Calculated properties

(10$\bar{1}$10) Y$_{2}$AlRh$_{2}$F$_{15}$ surface (R$\bar{3}$c); r2SCAN; E$_{ads}$ of CO (this calculation's functional) -2.31 eV; intramolecular bond distance in adsorbed CO 1.132 Å
rhombohedral NaSc₆RuI₁₂ (R3̄, No. 148), (112̄0) surface; r2SCAN+rVV10; E$_{ads}$ of CO (this calculation's functional) -0.72 eV; intramolecular bond distance in adsorbed CO 1.126 Å
(100) CrSnF$_{7}$ surface (P2$_{1}$/c); r2SCAN; E$_{ads}$ of CO (this calculation's functional) -0.14 eV; intramolecular bond distance in adsorbed CO 1.125 Å
AgBi$_{2}$O$_{2}$(PO$_{4}$) (Pna2$_{1}$), (110) face, slab: large; r2SCAN+rVV10; E$_{ads}$ of CO (this calculation's functional) -1.13 eV
(100) AgPdF$_{4}$ surface (C2/m); r2SCAN; E$_{ads}$ of CO (this calculation's functional) -0.52 eV; intramolecular bond distance in adsorbed CO 1.124 Å
CuAlF4 (P21/c); r2SCAN (remark: −1.56 eV on another face); E$_{ads}$ of CO (this calculation's functional) -1.35 eV
(010) LiMg$_{4}$RhF$_{12}$ surface (Cmm2); r2SCAN; E$_{ads}$ of CO (this calculation's functional) -2.42 eV; intramolecular bond distance in adsorbed CO 1.127 Å
(11$\bar{2}$0) LiPtSc$_{6}$I$_{12}$ surface (R$\bar{3}$); r2SCAN+rVV10; E$_{ads}$ of CO (this calculation's functional) -0.72 eV; intramolecular bond distance in adsorbed CO 1.127 Å
(110) RhSnF$_{7}$ surface (C222$_{1}$); r2SCAN; E$_{ads}$ of CO (this calculation's functional) -2.55 eV; intramolecular bond distance in adsorbed CO 1.127 Å
rhombohedral LiAlZr₆I₁₂ (R3̄, No. 148), (112̄0) surface; r2SCAN+rVV10; E$_{ads}$ of CO (this calculation's functional) -1.12 eV; intramolecular bond distance in adsorbed CO 1.139 Å
Cs2LiLuCl6 (Fm-3m), (111) surface; r2SCAN; E$_{ads}$ of CO (this calculation's functional) -0.24 eV